First-principles data

According to r²SCAN + one-dimensional multiphonon theory with HSE06 coupling, the H interstitial next to Mg on the Al site in AlN (net magnetization 1 μB (q = -1), 0 μB (q = -2)) (remark: one charge is never the lowest (negative U); the pair isn't bound at some charges; from an extrapolated curve; other routes probably dominate; depends on where the coupling is taken; such values missed their lab check badly, and real capture can be far faster) has a hole capture cross section by direct multiphonon emission at 300 K for the defect in charge state -2 of 2.1e-19 cm². At the HSE06 + one-dimensional multiphonon theory level, S on the O site in HfZrO4 (Pc) (on the O sublattice with 2 Hf and 1 Zr neighbours, average bond length 2.11 Å, total magnetization 0 μB for q = +4 and 1 μB for q = +3, in a metastable structure at q = +4) (remark: it has rearranged away from the named sites; one charge is never the lowest (negative U); other routes probably dominate; depends on where the coupling is taken; such values missed their lab check badly, and real capture can be far faster) shows a σn (direct multiphonon, 300 K, q = +4) of 1.2e-24 cm², a σn (direct multiphonon, 450 K, q = +4) of 6.1e-24 cm² and a Cn (300 K, direct multiphonon capture, defect charge q = +4 before capture) of 1.1e-17 cm³/s.